Calculated properties

Compound & Space group & System & Theory & Remark & Result \\
\hline
monoclinic C1 Ge3 O8 & C2 & - & SevenNet-0+D3(BJ) (machine-learned potential) & - & shear modulus (VRH average) 28.55 GPa; VRH Young's modulus 66.89 GPa \\
monoclinic Ge1 O6 Si2 & C2 & [100] axis strained uniaxially by -2.4% & PET-OMat-S (machine-learned potential) & - & mean atomic volume 13.4 Å^3/atom \\
monoclinic Al1 In1 Na2 O12 Si4 & C2 & - & PET-MAD-S 1.6 (machine-learned potential) & - & mean atomic volume 10.8 Å^3/atom \\
Ga2SeS & P63mc & - & PBE+D3(BJ) & doubtful & density 4.523 g/cm3 \\
monoclinic Cd1 Cr1 Si1 & C2 & at the lattice parameters of PbCrSi & PBEsol & doubtful & average nearest-neighbor distance 2.520 Å; average distance from the Cd site to the atoms in its nearest-neighbour shell 3.165 Å \\
orthorhombic Al1 B2 In3 Sb6 & C222 & - & SevenNet-0 (machine-learned potential) & doubtful: it relaxed to a cell whose proportions differ from the given one's by over 8% & ΔHf 0.16 eV per atom \\
B1 HfN & - & under an applied pressure of 6 GPa & PBEsol & without LO-TO splitting & highest Γ-point phonon frequency 523 cm^-1 \\
orthorhombic Nb1 Si4 Ti1 & Amm2 & [001] axis strained uniaxially by +1.5% & PET-OMat-S (machine-learned potential) & - & mean atomic volume 14.9 Å^3/atom \\
orthorhombic ordered Ga₀.₅Al₀.₅As & Pmn2₁ & - & HSE03 & - & theoretical band gap Eg 1.63 eV \\
orthorhombic Ag2 Cd1 Ge1 Se4 & Aem2 & - & PBEsol & - & mean atomic volume 25.7 Å^3/atom \\
Sr2ZrTiO6 & Fm-3m & - & mBJ & - & theoretical band gap Eg 3.46 eV \\
tetragonal ordered Hf₀.₅Ti₀.₅O₂ & P4̄m2 & - & SCAN & - & theoretical lowest direct band-gap energy E_dir 2.853 eV \\
cubic Au1 Sc2 Sn1 & F4̄3m & - & PET-MAD-S 1.6 (machine-learned potential) & - & softest optical mode frequency at q = 0 (negative if unstable) 79.54 cm^-1 \\
rhombohedral Bi1 Co3 In1 S2 & R3̄m & (0001) plane strained biaxially by +1.5% & PBE & - & DOS within ~0.2 eV of EF 0.390 states/eV per atom; spin polarization near the Fermi level 47.44 %; largest atomic spin magnetic moment 0.351 μB \\
MnSnTa2O8 & C2/m & - & PBE & - & net magnetic moment μ 0.42 Bohr magnetons per atom \\
trigonal ordered Sc₀.₅In₀.₅N & P3m1 & - & revPBE+D3(BJ)-ATM & without LO-TO splitting & highest Γ-point phonon frequency 565 cm^-1 \\